DFT results

Formula, System, Method, Remark, Equilibrium trap charge state with the Fermi level at Ev of Si0.75Ge0.25 [e], Most stable defect charge when the Fermi energy is at the bottom of the Si0.75Ge0.25 conduction band [e]
ordinary Si-Si bond with an additional nitrogen atom close to the interface between SiO2 and Si0.75Ge0.25(001) coherently strained to Si, "Si0.75Ge0.25 side of interface 1, d = 1.6 Å", HISS, one site in one model; shallow levels aren't counted; the defect moves or rebonds away from this site; its rebonding leaves an atom further out short of a bond, 1, -1